Within HSE, AgCuZnGeTe4 in I-4 (+2% biaxial strain in the (001) plane, other dimensions held) (remark: doubtful) is found to have a calculated minimum vertical band gap of 0.274 eV.

BiSnCu in #166 (at 6 gigapascals) was studied in r²SCAN, where its atomic volume equals 22.5 Å3/atom.

rock-salt mercury selenide was studied in HSE (remark: doubtful: it includes the strain energy of another functional's geometry), where its ΔEf equals -0.09 eV/atom. Experimentally, HgSe (F-43m) has a formation enthalpy of -43.3 kJ/mol.

SbAl4PAs4 in #160 was studied in LDA, where its ΔEf equals -0.28 eV/atom.

AgCu2Zn in #123 was studied in GGA-PBEsol, where its K0 equals 138 GPa.

C6H6INO in #4 was studied in r2SCAN+D3(BJ), where its hole effective mass (harmonic mean over directions) equals 1.744 m_0, its Voigt–Reuss–Hill shear modulus equals 5.74 GPa, its Hill Young's modulus EH equals 14.90 GPa and its ν (Hill average) equals 0.298.

Cu2SiSe3 in #36 was studied in r²SCAN, where its photon energy at which the absorption coefficient reaches 10 μm⁻¹ equals 1.730 eV, its reflectivity R(λ = 589 nm) equals 30.44 %, its RI at 589 nm equals 3.285, its Im(ñ) at 589 nm equals 0.726, its RI at 193 nm equals 2.245 and its Im(ñ) at 193 nm equals 1.683.

Within PET-OMAD-S (machine-learned potential), dihafnium silicide (Hf2Si) in #140 is found to have a ΔEf of -0.80 eV/atom. Experiment gives it a formation enthalpy of -190 kJ/mol, or -0.65 eV/atom (298 K).

Within HSE06+D3(BJ), C7H8N4Te in #4 is found to have a calculated minimum vertical band gap of 2.292 eV.

Within GGA-PBEsol, Co5Mo in #65 (in the FeCo5 lattice) is found to have a magnetic moment of 0.58 μB per atom.

AgZrSc4 in #123 was studied in MACE-MPA-0 (machine-learned potential), where its ΔEf equals -0.06 eV/atom.

Within GGA-PBEsol, 2H delafossite CuYO2 (remark: doubtful) is found to have a hole effective mass (harmonic mean over directions) of 1.620 m_0.